Simulation summary

Within DFT-r2SCAN, a Zn atom (bonded to 4 O; 3.40 Å from the defect) at interstitial H (charge -1; as H on metal; nearest metals Zn at 1.7 Å, Ga at 1.8 Å, Ga at 3.0 Å, Zn at 3.3 Å and Ga at 3.3 Å) in InGaZnO<sub>4</sub> (amorphous, quench rate = 3 K/ps) (remark: such values missed their lab check; a learned potential made the glass; usually not the lowest form at this charge; includes a lasting rearrangement of the glass) is found to have a quadrupole coupling C_Q of ⁶⁷Zn of 34.1 MHz and a field-gradient asymmetry η of 0.19.